{"formula": "W_Si near the Si4O5N2/Si(001) interface", "case": "at a depth of 1.4 Å in amorphous Si4O5N2 from interface 2, with 1 N and 3 O nearest neighbors", "xc": "r2SCAN", "remark": "one site in one model; includes a wider rearrangement of the stack; the same calculation in HSE06 missed its lab check", "effective correlation energy U (charge +1) [eV]": 1.03}
{"formula": "vacant Si site near the interface of SiO2 on 4H-SiC(11-20)", "case": "2.3 Å past interface 1 into 4H-SiC, position bonded to 4 carbon atoms", "xc": "r2SCAN", "remark": "one site in one model; the defect moves or rebonds away from this site; a broken-symmetry spin state; the same calculation in HSE06 missed its lab check", "effective correlation energy U (charge -1) [eV]": 0.41}
{"formula": "near-interface O vacancy in HfO2/GaAs(110)", "case": "2.0 Å from the upper (110) face of GaAs, interface 1, into amorphous HfO2, 3 Hf bonded", "xc": "TASK", "remark": "one site in one model; the same calculation in HSE06 missed its lab check", "effective correlation energy U (charge 0) [eV]": 1.01, "effective correlation energy U (charge -1) [eV]": -0.59}
{"formula": "nitrogen substituting for oxygen near the interface of amorphous Al2O3 on amorphous InGaZnO4", "case": "1.4 Å from interface 2 in a-Al2O3, coordinated by 3 Al", "xc": "HSE06", "remark": "one site in one model; this method missed its lab check", "effective correlation energy U (charge 0) [eV]": 1.35}
{"formula": "N on O's site in amorphous In-Ga-Zn oxide (In:Ga:Zn = 1:4:1)", "case": "at an O site originally bonded to Ga at 1.85 Å, Ga at 1.91 Å, Ga at 2.01 Å", "xc": "HSE06 (relaxed in HSE06)", "remark": "a learned potential made the glass; not checked against measurements, and a related check on crystals missed; one site in one model; includes a lasting rearrangement of the glass", "effective correlation energy U [eV]": -0.84}
{"formula": "interstitial O atom in the vicinity of the a-HfO2/a-In3GaZn2O8 interface", "case": "0.8 Å deep in a-HfO2 from interface 2, coordination 3 Hf + 1 Zn (q = 0), 3 Hf + 1 Zn (q = -2)", "xc": "HISS", "remark": "one site in one model; the same calculation in HSE06 missed its lab check", "effective correlation energy U (charge -1) [eV]": -0.84}
{"formula": "interstitial H near the interface of Si3N4 on the polar faces of Al0.25Ga0.75N", "case": "2.0 Å into the amorphous Si3N4 from interface 2, the N face, (000-1), of Al0.25Ga0.75N against Si3N4, bonded to 1 N at charge +1, bonded to 1 N at charge -1", "xc": "HISS", "remark": "one site in one model; includes a wider rearrangement of the stack; the defect moves or rebonds away from this site; the H stays a proton, with its electrons on the stack's own atoms; not converged with the cell's size; the same calculation in HSE06 missed its lab check", "effective correlation energy U (charge 0) [eV]": -2.57}
{"formula": "substitutional As on the Ga site near the interface of Al2O3 on In0.5Ga0.5As(110)", "case": "5.0 Å into the In0.5Ga0.5As from interface 2, lower (110) In0.5Ga0.5As surface against Al2O3, 4 As nearest neighbours", "xc": "TASK", "remark": "one site in one model; the same calculation in HSE06 missed its lab check", "effective correlation energy U (charge +1) [eV]": 0.37}
{"formula": "interstitial O atom in the vicinity of the a-Al2O3/a-In3GaZn2O8 interface", "case": "a-Al2O3, 2.2 Å from interface 1, neighbours 1 Al + 1 In + 1 O at q = +2, 2 Al + 1 In at q = -2", "xc": "HISS", "remark": "one site in one model; the defect moves or rebonds away from this site; not converged with the cell's size; its depth differs with its charge; the same calculation in HSE06 missed its lab check", "effective correlation energy U (charge -1) [eV]": 0.24}
{"formula": "H_i at the SiO2/Al0.25Ga0.75N interface for both polarities of Al0.25Ga0.75N", "case": "0.0 Å into the amorphous SiO2 from interface 2, the N face, (000-1), of Al0.25Ga0.75N against SiO2, bonded to 1 O at charge +1, bonded to 1 N at charge -1", "xc": "TASK", "remark": "one site in one model; the H stays a proton, with its electrons on the stack's own atoms; its depth differs with its charge; the same calculation in HSE06 missed its lab check", "effective correlation energy U (charge 0) [eV]": 0.30}
{"formula": "interstitial O near the interface of amorphous HfO2 on amorphous In2O3", "case": "0.3 Å into the amorphous HfO2 from interface 2, bonded to 1 Hf + 2 O at charge +2, bonded to 3 Hf at charge -2", "xc": "r2SCAN", "remark": "one site in one model; includes a wider rearrangement of the stack; not converged with the cell's size; its depth differs with its charge; the same calculation in HSE06 missed its lab check", "effective correlation energy U (charge -1) [eV]": -0.34}
{"formula": "missing aluminum atom near the interface of Al0.25Ga0.75N coherently grown on GaN(0001)", "case": "3.5 Å into the Al0.25Ga0.75N from interface 2, the N-face (000-1) of GaN against Al0.25Ga0.75N, site bonded to 4 N", "xc": "HISS", "remark": "one site in one model; a broken-symmetry spin state; the same calculation in HSE06 missed its lab check", "effective correlation energy U (charge 0) [eV]": 0.24}
{"formula": "an O vacancy near the interface of amorphous SiO2 on β-Ga2O3(-201)", "case": "3.0 Å into the amorphous SiO2 from interface 1, at a site bonded to 2 Si", "xc": "HSE06", "remark": "one site in one model; not converged with the cell's size; this method missed its lab check", "effective correlation energy U (charge +1) [eV]": -2.80}
{"formula": "interstitial O near the interface of amorphous Al2O3 on monolayer MoS2", "case": "2.1 Å into the amorphous Al2O3 from interface 1, bonded to 1 Al + 1 O at charge +2, bonded to 2 Al + 1 H at charge -2", "xc": "TASK", "remark": "one site in one model; the defect moves or rebonds away from this site; the same calculation in HSE06 missed its lab check", "effective correlation energy U (charge -1) [eV]": -1.07}
{"formula": "interstitial H atom in the vicinity of the a-La2O3/a-SiO2 interface", "case": "distance to interface 2 = 1.6 Å, in a-La2O3, local coordination 1 La + 1 O at q = +1, 3 La at q = -1", "xc": "TASK", "remark": "one site in one model; the H stays a proton, with its electrons on the stack's own atoms; the same calculation in HSE06 missed its lab check", "effective correlation energy U (charge 0) [eV]": -2.55}
{"formula": "H_i near the a-SiO2/1L-MoS2 interface", "case": "site in a-SiO2 at 5.1 Å from interface no. 2, bound to 1 O in the +1 state and to 1 Si in the -1 state", "xc": "HISS", "remark": "one site in one model; its depth differs with its charge; the same calculation in HSE06 missed its lab check", "effective correlation energy U (charge 0) [eV]": -0.95}
{"formula": "vacant O site near the interface of the HfO2/SiO2 stack on the (001) face of Si", "case": "in amorphous HfO2, 4.6 Å away from interface 3, which is the second interface between SiO2 and HfO2, with 3 bonds to Hf", "xc": "HSE06", "remark": "one site in one model; includes a wider rearrangement of the stack; not converged with the cell's size; a lower structure may be missing; this method missed its lab check", "effective correlation energy U (charge +1) [eV]": -0.91}
{"formula": "a Ga vacancy near the interface of pseudomorphic Al0.5Ga0.5N on GaN(0001)", "case": "3.5 Å into the Al0.5Ga0.5N from interface 2, the N face, (000-1), of GaN against Al0.5Ga0.5N, at a site bonded to 4 N", "xc": "HISS", "remark": "one site in one model; the same calculation in HSE06 missed its lab check", "effective correlation energy U (charge -1) [eV]": 0.57, "effective correlation energy U (charge -2) [eV]": 0.42}
{"formula": "interstitial O atom in the vicinity of the a-HfO2/a-InGaZn4O7 interface", "case": "0.5 Å inside a-InGaZn4O7 from interface 1, coordinated by 2 O (q = +2) or by 2 Hf and 1 Zn (q = -2)", "xc": "TASK", "remark": "one site in one model; the defect moves or rebonds away from this site; its depth differs with its charge; the same calculation in HSE06 missed its lab check", "effective correlation energy U (charge +1) [eV]": -0.79, "effective correlation energy U (charge 0) [eV]": 1.22}
{"formula": "interstitial In atom in the vicinity of the a-Al2O3/a-InGaZn4O7 interface", "case": "1.6 Å into amorphous InGaZn4O7 from interface 2, bonded to 5 O at charge +3 and to 4 O + 1 Zn at charge +1", "xc": "r2SCAN", "remark": "one site in one model; includes a wider rearrangement of the stack; the defect moves or rebonds away from this site; not converged with the cell's size; its depth differs with its charge; the same calculation in HSE06 missed its lab check", "effective correlation energy U (charge +2) [eV]": -0.57}
{"formula": "Si monovacancy near the interface between Si3N4 and Si(001)", "case": "depth 9.3 Å in Si (interface 1), site coordinated by 4 Si", "xc": "r2SCAN", "remark": "one site in one model; a nearby site is lower; a lower state of another sort isn't counted; the defect moves or rebonds away from this site; the carrier is trapped on other atoms nearby; the same calculation in HSE06 missed its lab check", "effective correlation energy U (charge -1) [eV]": 0.44}
{"formula": "an O vacancy near the interface of ZrO2/SiO2 on Si(001)", "case": "2.3 Å into the amorphous SiO2 from interface 3, the second interface of SiO2 with ZrO2, at a site bonded to 2 Si", "xc": "HISS", "remark": "one site in one model; includes a wider rearrangement of the stack; not converged with the cell's size; the same calculation in HSE06 missed its lab check", "effective correlation energy U (charge +1) [eV]": -1.91}
{"formula": "interstitial O atom in the vicinity of the a-HfO2/a-InGaZnO4 interface", "case": "1.1 Å into the amorphous HfO2 from interface 2, bonded to 1 Hf + 1 O + 1 Zn at charge +2, bonded to 3 Hf at charge -2", "xc": "HSE06", "remark": "one site in one model; its depth differs with its charge; this method missed its lab check", "effective correlation energy U (charge +1) [eV]": -0.81, "effective correlation energy U (charge 0) [eV]": 2.14}
{"formula": "an O vacancy near the interface of orthorhombic Hf0.5Zr0.5O2(100) on amorphous Al2O3", "case": "0.8 Å into the orthorhombic Hf0.5Zr0.5O2 from interface 1, at a site bonded to 1 Al + 1 Hf + 1 Zr", "xc": "HISS", "remark": "one site in one model; the same calculation in HSE06 missed its lab check", "effective correlation energy U (charge +1) [eV]": 0.16}
{"formula": "Ge monovacancy near the interface between HfO2 and Ge(001)", "case": "Ge region, 1.8 Å from its upper (001) boundary with HfO2 (interface no. 1), 4 Ge in the site's first coordination shell", "xc": "HISS", "remark": "one site in one model; the defect moves or rebonds away from this site; includes a wider rearrangement of the stack; the same calculation in HSE06 missed its lab check", "effective correlation energy U (charge +3) [eV]": 0.23}
{"formula": "nitrogen substituting for oxygen near the interface of amorphous HfO2 on amorphous InGa3Zn2O8", "case": "at a depth of 2.3 Å in amorphous InGa3Zn2O8 from interface 1, with 2 Ga and 1 In nearest neighbors", "xc": "TASK", "remark": "one site in one model; includes a wider rearrangement of the stack; not converged with the cell's size; its depth differs with its charge; the same calculation in HSE06 missed its lab check", "effective correlation energy U (charge +4) [eV]": 1.30, "effective correlation energy U (charge +3) [eV]": -0.05}
{"formula": "indium substituting for silicon near the interface of amorphous SiO2 on amorphous InGaZnO4", "case": "0.9 Å from interface 2 in a-SiO2, coordinated by 4 O", "xc": "HISS", "remark": "one site in one model; includes a wider rearrangement of the stack; involves a charge at which the stack's own anions bond to each other; not converged with the cell's size; the same calculation in HSE06 missed its lab check", "effective correlation energy U (charge 0) [eV]": 1.13}
{"formula": "O interstitial defect in the vicinity of the monoclinic HfO2(001)/a-SiO2 interface", "case": "5.2 Å deep in a-SiO2 from interface 2, 1 O + 2 Si bonded in charge state +1, 2 Si bonded in charge state -2", "xc": "HISS", "remark": "one site in one model; the same calculation in HSE06 missed its lab check", "effective correlation energy U (charge 0) [eV]": 3.25}
{"formula": "interstitial H near the interface of pseudomorphic Si on Si0.75Ge0.25(001)", "case": "6.8 Å into Si from interface 1, 2 Si bonds at q = +1, 1 Si bonds at q = -1", "xc": "TASK", "remark": "one site in one model; its depth differs with its charge; the same calculation in HSE06 missed its lab check", "effective correlation energy U (charge 0) [eV]": -0.12}
{"formula": "P_In near the Al2O3/In-terminated InP(001) interface", "case": "d = 0.4 Å from interface 1 on the InP side, upper InP (001) face with cation termination contacting Al2O3, 3×O + 2×P coordination", "xc": "HSE06", "remark": "one site in one model; a charge may be bound only by the small cell; this method missed its lab check", "effective correlation energy U (charge 0) [eV]": 1.44, "effective correlation energy U (charge -1) [eV]": -0.48}
{"formula": "Ga vacancy in the interface region of an Al2O3 overlayer on Ga-terminated GaAs(001)", "case": "9.0 Å into the GaAs from interface 2, the lower cation-terminated (001) face of GaAs against Al2O3, at a site bonded to 4 As", "xc": "HISS", "remark": "one site in one model; the same calculation in HSE06 missed its lab check", "effective correlation energy U (charge -2) [eV]": 0.31}
{"formula": "O interstitial in amorphous In-Ga-Zn-O (In:Ga:Zn = 2:1:2)", "case": "site whose relaxed q = 0 state is a peroxy group, bonds in Å: first O to Zn 1.95 and In 2.14, second O to In 2.17 and 2.34", "xc": "HISS", "remark": "a learned potential made the glass; not checked against measurements, and a related check on crystals missed; a single hole may be bound too weakly; one site in one model", "effective correlation energy U [eV]": -0.88}